crystal; symmetry; functional; result
Ca₅Sb₃F; No. 140; r²SCAN+rVV10; "number of electrons in occupied 5s states per Sb atom 1.8; Sb 5s-band center vs. VBM (occupied states) -8.88 eV; number of electrons in occupied 5p states per Sb atom 4.9; Sb 5p-band center vs. VBM (occupied states) -2.01 eV; number of electrons in occupied 2p states per F atom 5.8; F 2p-band center vs. VBM (occupied states) -7.95 eV"
Cs₂NiIrO₆; No. 164; r²SCAN+U; "number of electrons in occupied 2p states per O atom 4.8; O 2p-band center vs. VBM (occupied states) -2.75 eV"
Be₂MnCl₆; No. 15; r²SCAN+U; "number of electrons in occupied 3d states per Mn atom 5.2; Mn 3d-band center vs. VBM (occupied states) -2.35 eV; number of electrons in occupied 3p states per Cl atom 5.4; Cl 3p-band center vs. VBM (occupied states) -1.90 eV"
Sc4Rh2PtGa; R-3m; DFT-r2SCAN; "number of electrons in occupied 4s states per Ga atom 1.3; centre of gravity of the occupied Ga 4s states with respect to the Fermi energy -6.79 eV; number of electrons in occupied 4p states per Ga atom 2.6; centre of gravity of the occupied Ga 4p states with respect to the Fermi energy -2.60 eV"
Ca₂HfTiO₆; No. 14; DFT-r2SCAN; "number of electrons in occupied 5d states per Hf atom 1.8; Hf 5d-band center vs. VBM (occupied states) -2.83 eV; number of electrons in occupied 3d states per Ti atom 1.9; Ti 3d-band center vs. VBM (occupied states) -2.86 eV; number of electrons in occupied 2p states per O atom 5.1; O 2p-band center vs. VBM (occupied states) -1.77 eV"
ScCoNiAl; No. 216; DFT-r2SCAN; "number of electrons in occupied 3p states per Al atom 2.7; centre of gravity of the occupied Al 3p states with respect to the Fermi energy -3.03 eV"
ordered LaGe₀.₅Si₁.₅; No. 69; DFT-r2SCAN; "number of electrons in occupied 4p states per Ge atom 2.7; centre of gravity of the occupied Ge 4p states with respect to the Fermi energy -3.58 eV; number of electrons in occupied 3p states per Si atom 2.7; centre of gravity of the occupied Si 3p states with respect to the Fermi energy -3.75 eV"
C₈H₈INO; No. 14; r²SCAN+rVV10; "number of electrons in occupied 2p states per C atom 2.7; C 2p-band center vs. VBM (occupied states) -5.02 eV; number of electrons in occupied 1s states per H atom 0.6; H 1s-band center vs. VBM (occupied states) -5.90 eV; number of electrons in occupied 2p states per O atom 4.7; O 2p-band center vs. VBM (occupied states) -3.42 eV"
BaCuCo₂Cl₈; No. 2; r²SCAN+U+rVV10; "number of electrons in occupied 3p states per Cl atom 5.6; Cl 3p-band center vs. VBM (occupied states) -2.53 eV"
SrMg₃SnN₄; No. 88; DFT-r2SCAN; "number of electrons in occupied 5s states per Sn atom 1.0; Sn 5s-band center vs. VBM (occupied states) -8.21 eV; number of electrons in occupied 5p states per Sn atom 1.3; Sn 5p-band center vs. VBM (occupied states) -2.97 eV; number of electrons in occupied 2p states per N atom 4.8; N 2p-band center vs. VBM (occupied states) -1.54 eV"
TiPtP; No. 62; DFT-r2SCAN; "number of electrons in occupied 3d states per Ti atom 3.0; centre of gravity of the occupied Ti 3d states with respect to the Fermi energy -2.44 eV; number of electrons in occupied 5d states per Pt atom 8.8; centre of gravity of the occupied Pt 5d states with respect to the Fermi energy -5.00 eV; number of electrons in occupied 3p states per P atom 3.8; centre of gravity of the occupied P 3p states with respect to the Fermi energy -5.74 eV"
CaPtGaSn; No. 36; DFT-r2SCAN; "number of electrons in occupied 5s states per Sn atom 1.4; centre of gravity of the occupied Sn 5s states with respect to the Fermi energy -7.71 eV; number of electrons in occupied 5p states per Sn atom 3.0; centre of gravity of the occupied Sn 5p states with respect to the Fermi energy -3.22 eV"
CoTa2Se5; Cmcm; r²SCAN+rVV10; "number of electrons in occupied 3d states per Co atom 7.7; centre of gravity of the occupied Co 3d states with respect to the Fermi energy -2.26 eV; number of electrons in occupied 5d states per Ta atom 3.8; number of electrons in occupied 4p states per Se atom 4.4; centre of gravity of the occupied Se 4p states with respect to the Fermi energy -3.41 eV"
Cs₃(B₁₂H₁₂)Cl; No. 166; DFT-r2SCAN; "number of electrons in occupied 5p states per Cs atom 6.0; Cs 5p-band center vs. VBM (occupied states) -6.34 eV; number of electrons in occupied 2p states per B atom 2.4; number of electrons in occupied 1s states per H atom 1.0; H 1s-band center vs. VBM (occupied states) -2.82 eV; number of electrons in occupied 3p states per Cl atom 5.8"
CrSeS; No. 186; r²SCAN+rVV10; "number of electrons in occupied 3d states per Cr atom 5.0; Cr 3d-band center vs. VBM (occupied states) -2.22 eV; number of electrons in occupied 4p states per Se atom 4.2; Se 4p-band center vs. VBM (occupied states) -2.98 eV; number of electrons in occupied 3p states per S atom 4.4; S 3p-band center vs. VBM (occupied states) -3.09 eV"
Ba₆PuO₈; No. 225; r²SCAN+U; "number of electrons in occupied 2p states per O atom 5.2; O 2p-band center vs. VBM (occupied states) -2.15 eV"